DFT results

| crystal | system | method | remark | transition level below conduction band (+1/0) [eV] |
|---|---|---|---|---|
| 1:2 ordered perovskite barium magnesium niobate | F_O defect, 6i position, fractional coordinates 0.17, 0.83, 0.67 | r²SCAN with HSE06 band edges | further charges may be stable | 0.36 |